First-principles data

According to LDA, ordered Hf0.5Zr0.5Se2 (space group P2/m, no. 10) has an energy of mixing from HfSe2 and ZrSe2 in the P-3m1 structure of -0.035 meV/atom.